Simulation summary

| formula | symmetry | system | theory | remark | result |
|---|---|---|---|---|---|
| Ru at the coincidence boundary between Ir (111) and TiN (001) | - | most open Ir site substituted (one solute per 1.02 nm²), 16:11 commensurate cells, misorientation 4.3°, TiN strains 3.6% and 0.3% | r²SCAN | not checked against measurements; an idealized interface, with no sites tried inside the TiN | segregation energy from a substitutional site in bulk Ir (negative if bound) 0.06 eV |
| elementary step SiF$_2$I* → SiF$_2$* + I* on the Si-terminated (210) surface of HfSi (cell with b < c < a) | - | - | rev-vdW-DF2 | - | Si-I distance in the transition state (breaking bond) 3.38 Å; magnitude of the transition state's imaginary frequency (rigid slab) 47 cm-1; net Bader charge on the adsorbate in the transition state -0.88 e; zero-point correction to the forward barrier -0.01 eV |
| gaseous SbCl2(OtBu)⁻ | - | doublet, anion of: (tert-butoxo)dichloroantimony | ωB97X-D3(BJ) | - | zero-point energy 3.472 eV |
| O vacancy near the o-Hf$_{0.5}$Zr$_{0.5}$O$_2$(100)/a-Al$_2$O$_3$ interface | - | 2.3 Å from interface 1 in a-Al$_2$O$_3$, coordinated by 3 Al | HSE06 | one site in one model | net spin moment (charge state +1) 1 μB; shortest distance across the vacancy, Al-Al (charge state +1) 3.11 Å; largest Hirshfeld spin of one atom, on Al (charge state +1) 0.39 μB |
| Te-I | - | K$_{i}$, using elemental reference phases for the atomic chemical potentials | HSE06 | an unsure finite-size correction; a lower state may be missing; not checked against measurements | formation energy with Fermi level in mid gap 0.06 eV; most stable charge with Fermi level in mid gap 1 e; formation energy with Fermi level at valence band top (charge +1) -0.24 eV |
| aminated m-HfO$_2$(001) carrying 3.8 μ2-NH$_2$ and 3.8 μ2-OH per nm² | - | band of the wag of NH2 bonded to two Hf (mixed with the twist of NH2 bonded to two Hf; 3 modes per cell) at the reacting site before the step N-H* + HfCl4 → N-HfCl3* + HCl, slab model with a cell area of 1.1 nm² | rev-vdW-DF2 | not checked against measurements | infrared intensity (per cell, field normal to the surface) 3.0 km/mol |
| transition state of the gas-phase ligand exchange MoCp2Cl2 + SiH3N(CH3)2 → Mo(N(CH3)2)Cp2Cl + SiH3Cl | - | elementary reaction 1 of 2 in the spin-singlet route | ωB97X-D3(BJ) | - | Mo-Cl distance (bond that the reaction breaks) 3.22 Å; Mo-Cl Mayer bond order (bond that the reaction breaks) 0.29; Si-N distance (bond that the reaction breaks) 1.78 Å; Si-N Mayer bond order (bond that the reaction breaks) 0.91; Mo-N distance (bond that the reaction forms) 3.24 Å; Mo-N Mayer bond order (bond that the reaction forms) 0.13 |
| ordered Ga$_{0.5}$Al$_{0.5}$Sb | P$\bar{4}$m2 | Na$_{Ga}$, alloy with ordered site occupancies | r²SCAN+rVV10 with HSE06 band edges | spin-orbit coupling matters here, and is left out | transition level above valence band (-1/-2) 0.39 eV; transition level below conduction band (-1/-2) 0.70 eV |
| amorphous indium gallium zinc oxide with an atomic ratio of In:Ga:Zn = 1:3:6 | - | Zn atom (bonded to 4 O; to 5 O without the defect; 2.36 Å from the defect) at an O vacancy (charge 0; the missing O was bonded to 1 Ga and 3 Zn; nearest metals Ga at 1.6 Å, Zn at 1.6 Å, Zn at 2.1 Å, Zn at 2.4 Å and Ga at 3.4 Å) | LAK on r²SCAN geometries | such values missed their lab check; a learned potential made the glass | quadrupole coupling C_Q of ⁶⁷Zn 40.2 MHz |
| Si at the CSL interface of Mo(110) with two graphene layers | - | solute coverage of one atom per 1.12 nm², surface unit cells matched 16:22, relative rotation 6.2°, -0.1% and -2.6% strain on graphene | rev-vdW-DF2 | not checked against measurements; an idealized interface, with no sites tried inside the graphene | segregation energy from a substitutional site in bulk Mo (negative if bound) (most stable site) -1.05 eV |
| bare TiN(100) | - | ordered monolayer of the carboxylic acid C19H38O2 (R-COOH → RCOO* + ½ H2, R = octadecyl), 4.48 molecules per nm², 2 per cell | optB88-vdW on rev-vdW-DF2 geometries | not checked against measurements | reaction energy per molecule (from the uncoated surface and the gas, negative if favourable) -4.57 eV |
| (2×1)-reconstructed Si$_{0.5}$Ge$_{0.5}$(100) surface with each dimer atom capped by a single hydrogen atom | - | reaction Si-H* + SiH2(NEt2)2 → Si-SiH2(NEt2)* + HNEt2 (ligand exchange on a hydrogen-ended surface), 1.22 nm² simulation cell | r²SCAN+rVV10 | not checked against measurements; a higher saddle may lie on the way; a lower path may exist; one random arrangement of the alloy; the by-product is still bonded; the saddle covers only part of the step | reverse barrier (from the adsorbed products) 0.42 eV |
| TaC | Fm$\bar{3}$m | vacancy-mediated migration of Cd, C-substitutional, in a pair with V_C, rich limits at Δμ$_i$ = 0 or zero vacancy formation energy, whichever is reached first, without other compounds | PBEsol on r²SCAN geometries | the same calculation in r2SCAN missed its lab check; diffusion in real samples may be far faster | activation energy of diffusion with equilibrium vacancies (Ta-rich) 3.07 eV; activation energy of diffusion with equilibrium vacancies (C-rich) 3.50 eV |
| TaSi$_2$ | P6$_2$22 | Cd impurity, chemical-potential range limited by precipitation of the pure elements or by vacancies forming spontaneously, without other compounds as competing phases | PBEsol on r²SCAN geometries | the same calculation in r2SCAN missed its lab check | equilibrium activation energy of diffusion by Si vacancies, from its most stable site (Ta-rich) 2.26 eV; equilibrium activation energy of diffusion by Si vacancies, from its most stable site (Si-rich) 3.13 eV |
| AlTa$_2$C | P6$_3$/mmc | Cl diffusing interstitially, 3D migration, highest saddle point, Cl with 3 Ta neighbours, host C atoms relaxed off-site | r²SCAN | - | shortest Cl-Ta distance 2.21 Å; distance of Cl from the nearest ideal C site (a vacated one) 1.18 Å; length of Cl's hop 2.45 Å |
| amorphous indium gallium zinc oxide with an atomic ratio of In:Ga:Zn = 1:1:4 | - | O atom (bonded to 2 Ga and 2 Zn; to 2 Ga and 1 Zn without the defect; 2.80 Å from the defect) at an O vacancy with one H 3.8 Å away (charge -1; as H on metal; the missing O was bonded to 1 In, 1 Ga and 2 Zn; the metals nearest to the vacant site are Zn at 1.6 Å, In at 1.6 Å, Zn at 2.1 Å, Zn at 2.4 Å and Ga at 2.9 Å) | r²SCAN | such values missed their lab check; a learned potential made the glass; it may ionize in a larger cell; metals trap two of the electrons, and in HSE06 such forms are almost never as stable as charge +1 | quadrupole coupling C_Q of ¹⁷O 3.31 MHz; field-gradient asymmetry η 0.18 |